Calculated properties

DFT-r2SCAN run on tetragonal InPt2Ti2 (space group P42/mnm) finished: electrons per atom (filled shells, Ti 3d) = 2.8, band centre from the Fermi level (filled shells, Ti 3d) = -2.20 eV, electrons per atom (filled shells, Pt 5d) = 8.9, band centre from the Fermi level (filled shells, Pt 5d) = -4.05 eV, electrons per atom (filled shells, In 5s) = 1.2, band centre from the Fermi level (filled shells, In 5s) = -6.23 eV
DFT-r2SCAN run on BaCu2Zn (space group R-3m) finished: electrons per atom (filled shells, Ba 5p) = 6.0, band centre from the Fermi level (filled shells, Ba 5p) = -14.21 eV, electrons per atom (filled shells, Cu 3d) = 9.8, band centre from the Fermi level (filled shells, Cu 3d) = -3.13 eV, electrons per atom (filled shells, Zn 3d) = 10, band centre from the Fermi level (filled shells, Zn 3d) = -7.43 eV
r2SCAN+rVV10 run on orthorhombic SnHgSe (space group Cmme) finished: electrons per atom (filled shells, Hg 5d) = 10, band centre from the Fermi level (filled shells, Hg 5d) = -7.18 eV, electrons per atom (filled shells, Sn 5s) = 1.9, band centre from the Fermi level (filled shells, Sn 5s) = -6.46 eV, electrons per atom (filled shells, Sn 5p) = 1.9, electrons per atom (filled shells, Se 4p) = 4.5
DFT-r2SCAN run on tetragonal AuPt2Hf (space group P4/mmm) finished: electrons per atom (filled shells, Hf 5d) = 2.9, band centre from the Fermi level (filled shells, Hf 5d) = -3.65 eV, electrons per atom (filled shells, Pt 5d) = 9.0, band centre from the Fermi level (filled shells, Pt 5d) = -3.51 eV, electrons per atom (filled shells, Au 5d) = 9.6, band centre from the Fermi level (filled shells, Au 5d) = -4.80 eV
DFT-r2SCAN run on Y5Pd2Te (space group I4/mcm) finished: electrons per atom (filled shells, Y 4d) = 2.0, band centre from the Fermi level (filled shells, Y 4d) = -1.87 eV, electrons per atom (filled shells, Pd 4d) = 9.2, band centre from the Fermi level (filled shells, Pd 4d) = -3.56 eV, electrons per atom (filled shells, Te 5s) = 1.6, band centre from the Fermi level (filled shells, Te 5s) = -12.67 eV
DFT-r2SCAN run on triclinic Zn7S2O18H10 (space group P-1) finished: electrons per atom (filled shells, O 2p) = 5.1, band centre from the valence band top (filled shells, O 2p) = -3.52 eV
DFT-r2SCAN run on tetragonal AlMg8 (space group I4/mmm) finished: electrons per atom (filled shells, Al 3p) = 3.7, band centre from the Fermi level (filled shells, Al 3p) = -2.47 eV
r2SCAN+rVV10 run on triclinic C12H16CoN6O2S2 (space group P-1) finished: electrons per atom (filled shells, Co 3d) = 7.2, band centre from the valence band top (filled shells, Co 3d) = -2.02 eV, electrons per atom (filled shells, C 2p) = 2.5, band centre from the valence band top (filled shells, C 2p) = -5.82 eV, electrons per atom (filled shells, O 2p) = 5.1, band centre from the valence band top (filled shells, O 2p) = -5.54 eV
r2SCAN+rVV10 run on C6H6ONBr (space group P21) finished: electrons per atom (filled shells, C 2p) = 2.8, band centre from the valence band top (filled shells, C 2p) = -4.88 eV, electrons per atom (filled shells, H 1s) = 0.7, band centre from the valence band top (filled shells, H 1s) = -5.74 eV, electrons per atom (filled shells, O 2p) = 4.8, band centre from the valence band top (filled shells, O 2p) = -3.16 eV
r2SCAN+U run on monoclinic MoLi5O5 (space group C2/m) finished: electrons per atom (filled shells, Mo 4d) = 3.5, band centre from the valence band top (filled shells, Mo 4d) = -4.97 eV, electrons per atom (filled shells, O 2p) = 5.2, band centre from the valence band top (filled shells, O 2p) = -3.49 eV
DFT-r2SCAN run on tetragonal Pa4BaO10 (space group I4/mmm) finished: electrons per atom (filled shells, O 2p) = 4.6, band centre from the Fermi level (filled shells, O 2p) = -5.49 eV
r2SCAN+rVV10 run on monoclinic TlLiGe2Cl6 (space group C2/c) finished: electrons per atom (filled shells, Cl 3p) = 5.4, band centre from the valence band top (filled shells, Cl 3p) = -2.52 eV